Computed values

Within DFT-HSE06, monoclinic BiVO₂(SeO₃)₂ [P2₁/c, monoclinic] (on the r2SCAN structure) is found to have a calculated band gap of 3.49 eV.